compound  case  functional  remark  result
surface step SiH₄* + F* → SiH₃* + HF* on the Si/Ti-terminated (131) surface of C54 TiSi₂, indexed with a < b < c  -  harmonic transition-state theory on RPBE//rev-vdW-DF2  a lower path, on which other bonds change too, may exist  log10 of the site-normalized forward rate constant in s⁻¹ at unit coverages, 200 °C -6.6; log10 of the site-normalized forward rate constant in s⁻¹ at unit coverages, 300 °C -3.2; log10 of the site-normalized forward rate constant in s⁻¹ at unit coverages, 400 °C -0.8; log₁₀(k_−1/s⁻¹), reverse step, per site with θ = 1 for each reacting adsorbate, T = 300 °C 3.9
reaction EtCpH* → (EtCp)* + H* on Al-terminated NiAl(100)  EtCpH: 1-ethylcyclopentadiene  harmonic transition-state theory on RPBE//rev-vdW-DF2  -  base-10 logarithm of the forward reaction rate constant in s⁻¹ at 200 °C 6.3; base-10 logarithm of the forward reaction rate constant in s⁻¹ at 300 °C 7.7; base-10 logarithm of the forward reaction rate constant in s⁻¹ at 400 °C 8.7; log₁₀(k_−1/s⁻¹), reverse step, per site with θ = 1 for each reacting adsorbate, T = 300 °C 3.6; log10 γ at 300 °C, γ = reaction probability per gas-surface collision -0.4
CH₃C(O)CHC(CH₂)O* scission to CH₃C(O)CHCCH₂* + O* on Si-terminated PtSi (011) (axis convention b < a < c) precovered by 15.8 Si nm⁻²  A = 1.58 nm²  harmonic transition-state theory on rev-vdW-DF2  this method missed its lab check on clean surfaces' barriers; the surface itself rearranges; the layer rearranges into a higher form than its reference, and a lower one may exist; the search may have missed a lower arrangement of the layer; the barrier may be too low, as DFT didn't follow the whole path  base-10 logarithm of the forward reaction rate constant in s⁻¹ at 200 °C 7.0; base-10 logarithm of the forward reaction rate constant in s⁻¹ at 300 °C 8.2; base-10 logarithm of the forward reaction rate constant in s⁻¹ at 400 °C 9.0; log₁₀(k_−1/s⁻¹), reverse step, per site with θ = 1 for each reacting adsorbate, T = 300 °C 1.4
the reaction SiH3N(CH3)2* → N(CH3)2* + SiH3* on Co/Si-terminated CoSi(100) precovered with 3.2 Me-amd per nm²  1.56 nm² cell, Me-amd: N,N'-dimethylacetamidinate  harmonic transition-state theory on optB88-vdW//rev-vdW-DF2  the same calculation in rev-vdW-DF2 missed its lab check on clean surfaces' barriers; it may split as it lands; the layer has a lower arrangement that the search missed; only an estimate, as no saddle converged; may be too fast, as any rise to the separated fragments isn't counted  base-10 logarithm of the forward reaction rate constant in s⁻¹ at 200 °C -4.8; base-10 logarithm of the forward reaction rate constant in s⁻¹ at 300 °C -1.6; base-10 logarithm of the forward reaction rate constant in s⁻¹ at 400 °C 0.7
H abstraction from adsorbed Mo((CH₃)₃CN)2(N(CH₃)₂)2, giving Mo(CH₃C(CH₂)(CH₃)N)((CH₃)₃CN)(N(CH₃)₂)2* and H*, on Mo(110) at a CH₃ precoverage of 5.7 nm⁻²  A = 1.75 nm²  harmonic transition-state theory on optB88-vdW//rev-vdW-DF2  the same calculation in rev-vdW-DF2 missed its lab check on clean surfaces' barriers; getting through the layer probably has a higher barrier; may be too fast, as any rise to the separated fragments isn't counted  base-10 logarithm of the forward reaction rate constant in s⁻¹ at 200 °C -4.0; base-10 logarithm of the forward reaction rate constant in s⁻¹ at 300 °C -2.4; base-10 logarithm of the forward reaction rate constant in s⁻¹ at 400 °C -1.2; decadic logarithm of the reactive sticking coefficient at 300 °C in the absence of blocking by the layer -11.9
surface reaction CH₃CH₂C* → CH₃CHC* + H* over η2-CuAl(001) (Al/Cu termination, b < c < a setting)  -  harmonic transition-state theory on rev-vdW-DF2  this method missed its lab check on barriers  base-10 logarithm of the forward reaction rate constant in s⁻¹ at 200 °C 2.3; base-10 logarithm of the forward reaction rate constant in s⁻¹ at 300 °C 4.2; base-10 logarithm of the forward reaction rate constant in s⁻¹ at 400 °C 5.5; log₁₀(k_−1/s⁻¹), reverse step, per site with θ = 1 for each reacting adsorbate, T = 300 °C 5.8
surface reaction AlI₃_ad → AlI₂_ad + I_ad on Al-terminated Al₃Ta(110) in the presence of 17.9 coadsorbed Ta per nm²  A = 1.4 nm²  harmonic transition-state theory on optB88-vdW//rev-vdW-DF2  the same calculation in rev-vdW-DF2 missed its lab check on clean surfaces' barriers; an adsorbed state may be short-lived; it may split as it lands; may be too fast, as any rise to the separated fragments isn't counted; further bonds break past the saddle  base-10 logarithm of the forward reaction rate constant in s⁻¹ at 200 °C 12.0; base-10 logarithm of the forward reaction rate constant in s⁻¹ at 300 °C 12.0; base-10 logarithm of the forward reaction rate constant in s⁻¹ at 400 °C 12.1
reaction Ni(CH2CHCH2)(Cp)* → Ni(Cp)* + CH2CHCH2* on Ni/Si-terminated NiSi(111) precovered with 4.3 I per nm²  A = 1.16 nm²  harmonic transition-state theory on optB88-vdW//rev-vdW-DF2  the same calculation in rev-vdW-DF2 missed its lab check on clean surfaces' barriers; the layer rearranges into a higher form than its reference, and a lower one may exist; may be too fast, as any rise to the separated fragments isn't counted  base-10 logarithm of the forward reaction rate constant in s⁻¹ at 200 °C 1.6; base-10 logarithm of the forward reaction rate constant in s⁻¹ at 300 °C 3.7; base-10 logarithm of the forward reaction rate constant in s⁻¹ at 400 °C 5.1
surface reaction SiHF₂_ads → SiF₂_ads + H_ads on single-crystal Ir(100)  -  harmonic transition-state theory on RPBE//rev-vdW-DF2  the saddle is mainly another motion than the bond's breaking  base-10 logarithm of the forward reaction rate constant in s⁻¹ at 200 °C 12.2; base-10 logarithm of the forward reaction rate constant in s⁻¹ at 300 °C 12.2; base-10 logarithm of the forward reaction rate constant in s⁻¹ at 400 °C 12.2; log₁₀(k_−1/s⁻¹), reverse step, per site with θ = 1 for each reacting adsorbate, T = 300 °C 1.9
decomposition of adsorbed AlCp(CH₃CH(CH₂)CH₃)2 to adsorbed AlCp(CH₃CH(CH₂)CH₃) and adsorbed CH₃CH(CH₂)CH₃ on the Al/Ru-terminated (110) surface of RuAl  -  harmonic transition-state theory on rev-vdW-DF2  this method missed its lab check on barriers; an adsorbate's ring lies on the surface, and has nearly left its metal; the barrier may be too low, as DFT didn't follow the whole path  base-10 logarithm of the forward reaction rate constant in s⁻¹ at 200 °C 6.3; base-10 logarithm of the forward reaction rate constant in s⁻¹ at 300 °C 7.5; base-10 logarithm of the forward reaction rate constant in s⁻¹ at 400 °C 8.4; log₁₀(k_−1/s⁻¹), reverse step, per site with θ = 1 for each reacting adsorbate, T = 300 °C 5.6
the reaction Al(N(CH3)2)2* + CuCl* → Al(N(CH3)2)2Cl* + Cu* on Al/Cu-terminated θ-CuAl2(101)  -  harmonic transition-state theory on RPBE//rev-vdW-DF2  -  log10 of the site-normalized forward rate constant in s⁻¹ at unit coverages, 200 °C 13.0; log10 of the site-normalized forward rate constant in s⁻¹ at unit coverages, 300 °C 13.1; log10 of the site-normalized forward rate constant in s⁻¹ at unit coverages, 400 °C 13.1; log₁₀(k_−1/s⁻¹), reverse step, per site with θ = 1 for each reacting adsorbate, T = 300 °C 8.5
decomposition of CH₃O* into CH₃* and O* over the Mo/Si-terminated (110) facet of MoSi₂ in its tetragonal phase  -  harmonic transition-state theory on optB88-vdW//rev-vdW-DF2  the same calculation in rev-vdW-DF2 missed its lab check on barriers  base-10 logarithm of the forward reaction rate constant in s⁻¹ at 200 °C 0.0; base-10 logarithm of the forward reaction rate constant in s⁻¹ at 300 °C 2.2; base-10 logarithm of the forward reaction rate constant in s⁻¹ at 400 °C 3.8; log₁₀(k_−1/s⁻¹), reverse step, per site with θ = 1 for each reacting adsorbate, T = 300 °C -4.1
Si₃H₈* → SiH₃SiH₂* + SiH₃* on tetragonal WSi₂(112) (Si-terminated) with 12.9 O/nm² preadsorbed  A = 1.24 nm²  harmonic transition-state theory on RPBE//rev-vdW-DF2  the surface itself rearranges; it may split as it lands; the layer rearranges into a higher form than its reference, and a lower one may exist; may include a further rebuilding of the surface; a lower path may have been missed; no saddle, and the path may rise further; the reactant is unbound in this method, so this means little  base-10 logarithm of the forward reaction rate constant in s⁻¹ at 200 °C -16.3; base-10 logarithm of the forward reaction rate constant in s⁻¹ at 300 °C -11.2; base-10 logarithm of the forward reaction rate constant in s⁻¹ at 400 °C -7.7
reaction Sc(MeCp)* + H* → Sc* + MeCpH* on Sc/Si-terminated ScSi(010) (axes c < a < b)  MeCpH: 1-methylcyclopentadiene  harmonic transition-state theory on rev-vdW-DF2  this method missed its lab check on barriers; the saddle is only one stage's, and another may be higher; a lower path, on which other bonds change too, may exist; DFT didn't follow the whole path  log10 of the site-normalized forward rate constant in s⁻¹ at unit coverages, 200 °C -14.2; log10 of the site-normalized forward rate constant in s⁻¹ at unit coverages, 300 °C -9.5; log10 of the site-normalized forward rate constant in s⁻¹ at unit coverages, 400 °C -6.1; log₁₀(k_−1/s⁻¹), reverse step, per site with θ = 1 for each reacting adsorbate, T = 300 °C 7.1
hydrogen loss from adsorbed CH₃CH(CH₃)OH (CH₃CH(CH₃)OH* → CH₃CH(CH₂)OH* + H*) on the Rh(111) slab carrying 1.9 preadsorbed C5H4Me groups per nm²  A = 1.57 nm²  harmonic transition-state theory on r2SCAN+rVV10//rev-vdW-DF2  the same calculation in rev-vdW-DF2 missed its lab check on clean surfaces' barriers; the slab's lower magnetic state isn't used; may be too fast, as any rise to the separated fragments isn't counted  base-10 logarithm of the forward reaction rate constant in s⁻¹ at 200 °C 6.8; base-10 logarithm of the forward reaction rate constant in s⁻¹ at 300 °C 7.8; base-10 logarithm of the forward reaction rate constant in s⁻¹ at 400 °C 8.5
reaction Ru(PhEt)(chd)* → Ru(chd)* + PhEt* on Ru(10-15) precovered with 1.2 PhEt per nm²  1.69 nm² cell, PhEt: ethylbenzene, chd: 1,3-cyclohexadiene  harmonic transition-state theory on r2SCAN+rVV10//rev-vdW-DF2  the same calculation in rev-vdW-DF2 missed its lab check on clean surfaces' barriers; an adsorbate's ring lies on the surface, and has nearly left its metal; the saddle has no imaginary mode on a rigid slab; may be too fast, as any rise to the separated fragments isn't counted  base-10 logarithm of the forward reaction rate constant in s⁻¹ at 200 °C 6.7; base-10 logarithm of the forward reaction rate constant in s⁻¹ at 300 °C 7.9; base-10 logarithm of the forward reaction rate constant in s⁻¹ at 400 °C 8.7
the reaction SiH3N(CH3)2* → N(CH3)2* + SiH3* on Ni-terminated δ-Ni2Si(100) (axes b < a < c) precovered with 2.9 PF3 per nm²  1.05 nm² cell  harmonic transition-state theory on rev-vdW-DF2  this method missed its lab check on clean surfaces' barriers; the layer rearranges into a higher form than its reference, and a lower one may exist; an adsorbed state may be short-lived; it may split as it lands; may be too fast, as any rise to the separated fragments isn't counted  base-10 logarithm of the forward reaction rate constant in s⁻¹ at 200 °C 4.5; base-10 logarithm of the forward reaction rate constant in s⁻¹ at 300 °C 6.0; base-10 logarithm of the forward reaction rate constant in s⁻¹ at 400 °C 7.0
HfH(NH)Cl* → HfHCl* + NH* on Hf/N-terminated HfN(100)  -  harmonic transition-state theory on rev-vdW-DF2  this method missed its lab check on barriers  base-10 logarithm of the forward reaction rate constant in s⁻¹ at 200 °C -12.0; base-10 logarithm of the forward reaction rate constant in s⁻¹ at 300 °C -7.6; base-10 logarithm of the forward reaction rate constant in s⁻¹ at 400 °C -4.5; log₁₀(k_−1/s⁻¹), reverse step, per site with θ = 1 for each reacting adsorbate, T = 300 °C 8.3
CH₃Br(ads) → CH₃(ads) + Br(ads) on Al-terminated D023-ZrAl₃(110)  -  harmonic transition-state theory on rev-vdW-DF2  this method missed its lab check on barriers  base-10 logarithm of the forward reaction rate constant in s⁻¹ at 200 °C 11.1; base-10 logarithm of the forward reaction rate constant in s⁻¹ at 300 °C 11.5; base-10 logarithm of the forward reaction rate constant in s⁻¹ at 400 °C 11.8; log₁₀(k_−1/s⁻¹), reverse step, per site with θ = 1 for each reacting adsorbate, T = 300 °C -6.0; log10 γ at 300 °C, γ = reaction probability per gas-surface collision -0.2
surface reaction CH₃N(C)CHCHO_ads → CH₃N(C)CHCO_ads + H_ads on single-crystal Co(0001)  -  harmonic transition-state theory on optB88-vdW//rev-vdW-DF2  the same calculation in rev-vdW-DF2 missed its lab check on barriers  base-10 logarithm of the forward reaction rate constant in s⁻¹ at 200 °C 6.1; base-10 logarithm of the forward reaction rate constant in s⁻¹ at 300 °C 7.2; base-10 logarithm of the forward reaction rate constant in s⁻¹ at 400 °C 8.0; log₁₀(k_−1/s⁻¹), reverse step, per site with θ = 1 for each reacting adsorbate, T = 300 °C 5.7
the reaction Si3H8* → SiH3SiH2SiH2* + H* on Si-terminated MnP-type RhSi(011) (axes b < a < c) precovered with 12.6 Si per nm²  1.58 nm² cell  harmonic transition-state theory on optB88-vdW//rev-vdW-DF2  the same calculation in rev-vdW-DF2 missed its lab check on clean surfaces' barriers; the search may have missed a lower arrangement of the layer  base-10 logarithm of the forward reaction rate constant in s⁻¹ at 200 °C 8.3; base-10 logarithm of the forward reaction rate constant in s⁻¹ at 300 °C 8.9; base-10 logarithm of the forward reaction rate constant in s⁻¹ at 400 °C 9.3; log₁₀(k_−1/s⁻¹), reverse step, per site with θ = 1 for each reacting adsorbate, T = 300 °C 3.3; log10 γ at 300 °C, γ = reaction probability per gas-surface collision -1.8
the reaction Mo((CH3)3CN)2(NH)* → Mo((CH3)3CNH)((CH3)3CN)N* on Mo/N-terminated β-Mo2N(001)  -  harmonic transition-state theory on RPBE//rev-vdW-DF2  -  base-10 logarithm of the forward reaction rate constant in s⁻¹ at 200 °C -1.7; base-10 logarithm of the forward reaction rate constant in s⁻¹ at 300 °C 0.9; base-10 logarithm of the forward reaction rate constant in s⁻¹ at 400 °C 2.8; log10(k_rev/s⁻¹) at 300 °C 1.1
Langmuir–Hinshelwood step Ta(CH₃)₃Cl₂* + Si* → Ta(CH₃)₃Cl* + SiCl* on Si-precovered (11.8 Si per nm²), Si-terminated TaSi₂(10-12)  A = 1.53 nm²  harmonic transition-state theory on optB88-vdW//rev-vdW-DF2  the same calculation in rev-vdW-DF2 missed its lab check on clean surfaces' barriers; the surface itself rearranges; the saddle has no imaginary mode on a rigid slab; the barrier may be too low, as DFT didn't follow the whole path; DFT didn't follow the whole path; may be too fast, as any rise to the separated fragments isn't counted  log10 of the site-normalized forward rate constant in s⁻¹ at unit coverages, 200 °C -2.1; log10 of the site-normalized forward rate constant in s⁻¹ at unit coverages, 300 °C 0.4; log10 of the site-normalized forward rate constant in s⁻¹ at unit coverages, 400 °C 2.1
surface reaction POF₃_ads → PF₂O_ads + F_ads on single-crystal Pt(111)  -  harmonic transition-state theory on rev-vdW-DF2  this method missed its lab check on barriers; the saddle is mainly another motion than the bond's breaking  base-10 logarithm of the forward reaction rate constant in s⁻¹ at 200 °C 4.0; base-10 logarithm of the forward reaction rate constant in s⁻¹ at 300 °C 5.2; base-10 logarithm of the forward reaction rate constant in s⁻¹ at 400 °C 6.1; log₁₀(k_−1/s⁻¹), reverse step, per site with θ = 1 for each reacting adsorbate, T = 300 °C 7.4; log10 γ at 300 °C, γ = reaction probability per gas-surface collision -7.9